First-principles data

NiTaO<sub>4</sub>(110) surface (I4<sub>1</sub>md), d<sub>slab</sub> = 4.6 Å by SOGGA (remark: doubtful: it includes the strain energy of another functional's geometry) => surface energy per unit area 0.97 J/m^2
Zr<sub>3</sub>W<sub>3</sub>Al<sub>2</sub>C<sub>4</sub> (P-3m1), neutral antisite C on the Al sublattice, 48-atom supercell, referenced to the pure elements by vdW-DF3-opt1 (remark: doubtful: it includes the strain energy of another functional's geometry) => formation enthalpy 3.96 eV